Computed values

* NaCl-type gallium monoarsenide: DFT (PBE) mean density of states in a window of roughly ±0.2 eV centred on EF 0.550 states/eV per atom, ⟨vF⟩ 9.532 10⁵ m/s
* Co3Ru [R-3m]: DFT (PBEsol) mean density of states in a window of roughly ±0.2 eV centred on EF 1.331 states/eV per atom, ⟨vF⟩ 3.099 10⁵ m/s, spin polarization near EF -35.83 %, maximum site-projected spin moment 1.616 μ_B
* TiSeTe [P-6m2]: r2SCAN+rVV10 mean atomic volume 25.1 Å3/atom
* GaTlMg10 [C2], under biaxial strain of -1.5% in the (001) plane: DFT (PBE) mean density of states in a window of roughly ±0.4 eV centred on EF 0.394 states/eV per atom, mean biaxial stress (tension positive) -0.909 GPa